At the PBE+D3(BJ) level, ordered MoS$_{0.75}$Se$_{1.25}$ (P3m1) (P3m1 ordered phase, 25% dissimilar pairs) shows a total energy with respect to the P3m1 configuration with 15% unlike-atom pairs of 1.176 meV/atom.
At the PET-OMat-S (machine-learned potential) level, InGaAl2N4 (P1) shows an E$_{f}$ of -0.8 eV per atom.
At the Stillinger-Weber (force field) level, Cd$_{5}$Zn$_{5}$S$_{2}$Te$_{8}$ (Cm) shows a wavenumber of the lowest-lying optical phonon at the Brillouin zone centre (negative if imaginary) of 32.94 cm⁻¹.
At the PET-MAD-S 1.6 (machine-learned potential) level, trigonal Te shows an incompressibility of 18 GPa. Experimentally, it has a bulk modulus of 23 GPa (measurement temperature between 1 and 300 K).
At the GGA-PBEsol level, Ba$_{2}$ZrS$_{4}$ (I4/mmm) shows a calculated smallest direct gap of 0.612 eV.
At the GGA-PBEsol level, Mn$_{2}$Fe$_{3}$ (Fmmm) shows a lattice parameter a of 2.768 angstrom, a b-axis lattice constant of 3.920 angstrom, a cell length c of 19.78 angstrom, a density of 8.586 g/cm3, a mean NN distance of 2.385 angstrom and a shortest Mn nearest-neighbour distance of 2.365 angstrom.
At the GGA-PBEsol level, Bi2Sb2S3Te3 (Cm) shows a lattice parameter a of 19.74 angstrom, a b-axis lattice constant of 4.128 angstrom, a cell length c of 7.124 angstrom, a density of 6.576 g/cm3, a mean NN distance of 2.814 angstrom and a conventional unit cell angle β of 97.18 deg.
At the LDA level, MoSSe (P-6m2) (-2.4% [1-100] uniaxial strain) shows a mean atomic volume of 18 Å^3/atom.
According to PET-MAD-S 1.6 (machine-learned potential), Li$_{2}$ScTaS$_{4}$ (P2/m) (+1.5% [010] uniaxial strain) has a mean atomic volume of 17 Å^3/atom.
At the GGA-PBEsol level, YSc$_{2}$GaN$_{4}$ (I4/mmm) shows a density of 5.404 g/cm3, a mean NN distance of 2.175 angstrom, a lattice parameter a of 4.603 angstrom, a cell length c of 8.833 angstrom and an average of the 6 shortest interatomic distances from the Ga site of 2.231 angstrom.
At the SevenNet-l3i5 (machine-learned potential) level, BaSrRu$_{2}$O$_{6}$ (Imm2) shows a mean atomic volume of 13 Å^3/atom.
At the GGA-PBEsol level, orthorhombic Cs4InVP4 (No. 23) (applied [010]–[100] shear of +6.75%) shows a calculated VBM–CBM gap of 0.2 eV.
At the r²SCAN level, LiLaTi$_{2}$O$_{6}$ (I-42m) (at 4.5 GPa) (remark: doubtful) shows a direction-averaged hole mass m$_{h}$ (harmonic mean) of 2.459 m_e.
At the LDA level, ZnTiTeO$_{6}$ (Cm) shows an E$_{f}$ of -2.0 eV per atom.
According to PET-OMat-S (machine-learned potential), FePtPdNi (Cmmm) (-0.75% isotropic strain within the (001) plane) has a mean atomic volume of 14 Å^3/atom.
According to PBE+D3(BJ), BeCl2 (Ibam) (on the lattice of BeBr2) (remark: doubtful) has an electron band mass of 0.48 m_e.